isolated manganese adatom supported on monolayer hexagonal BN / r2SCAN+rVV10 / distance to the nearest B atom (at its lowest site): 3.68 Å / height above the clean surface's outermost atom (at its lowest site): 3.44 Å / Bader charge (at its lowest site): 0.05 e / magnitude of its Hirshfeld spin moment (at its lowest site): 5.02 μB